Simulation summary

Q: What does DFT (PBEsol) give for cubic pyrochlore Ca2Ta2O7 (uniaxial [110] strain of -0.5%)?
A: The average electron effective mass is 0.69 m0.

Q: What does DFT (r2SCAN) give for RhNiSi3Ge (P21/m)?
A: The cell volume per atom is 14.5 Å3/atom.

Task: estimate the HSE06+D3 result for α-CO (P213) (uniaxial [001] strain of -1.2%).
Answer: avg. NN distance rNN 1.132 Å, minimum first-shell distance around O 1.132 Å and first-shell O bond distance (max.) 1.132 Å

Task: estimate the r2SCAN-L result for InAl3P4 (I4/mmm).
Answer: mean density of states in a window of roughly ±0.2 eV centred on EF 0.425 states/eV per atom

Task: estimate the PBE0 result for Cd2 Hg1 Mg1 Te4 (R3m) (keeping the MgHgZn2Te4 lattice).
Answer: theoretical band gap Eg 2.05 eV

Task: estimate the WC result for SnSi3C2Ge2 (Cm).
Answer: mean density of states in a window of roughly ±0.2 eV centred on EF 0.244 states/eV per atom

Q: What does HSEsol give for Ag1 N1 O1 Zr1 (P4/mmm)?
A: The theoretical band gap Eg is 0.00 eV.

Task: estimate the SG4 result for Hf2 In1 Os1 (P4/mmm) (remark: doubtful).
Answer: mean density of states in a window of roughly ±0.2 eV centred on EF 0.651 states/eV per atom and avg. Fermi velocity vF 3.066 10⁵ m/s

Q: What does r2SCAN+D3(BJ) give for As1 P3 (R3m) (-2.25% biaxial strain parallel to (0001))?
A: The lattice parameter a is 3.355 Å, the length of lattice vector c is 27.71 Å, the density ρ is 3.096 g/cm3, the avg. NN distance rNN is 2.309 Å, the minimum first-shell distance around P is 2.276 Å and the first-shell P bond distance (max.) is 2.341 Å.

Task: estimate the hybrid DFT (HSE06) result for double perovskite Ca3WO6 (at 1.5 gigapascals).
Answer: first-shell O bond distance (max.) 1.928 Å and volumetric change -1.124 %

Task: estimate the OFR2 result for Ag1 O6 Os1 Ta1 (P312).
Answer: theoretical band gap Eg 0.00 eV

Task: estimate the MACE-MPA-0 (machine-learned potential) result for Mo1 N2 Ti1 (R-3m).
Answer: cell volume per atom 9.9 Å3/atom

Q: What does r2SCAN+rVV10 give for Mn2 O6 Sn1 Zn1 (R3) (NSP calculation) (remark: doubtful: it includes the strain energy of another functional's geometry)?
A: The total energy relative to the ferromagnetically initialized calculation is 2064 meV per Mn atom.

Task: estimate the hybrid DFT (HSE06) result for Ga1 Ta2 (I4/mmm).
Answer: cell volume per atom 17.0 Å3/atom

Task: estimate the DFT (r2SCAN) result for Ag1 Pd7 (Fm-3m).
Answer: cell volume per atom 15.2 Å3/atom

Q: What does DFT (r2SCAN) give for Hf1 O6 Pb2 Ti1 (Fm-3m) (remark: doubtful)?
A: The average electron effective mass is 0.85 m0.